At the r²SCAN level, a carbon dopant on an oxygen site (C_{O}) in magnesia (charge -2, Oh symmetry) shows an average C–Mg bond length over 6 bonds to the defect C of 2.056 Å and a total spin magnetic moment of 0 Bohr magnetons.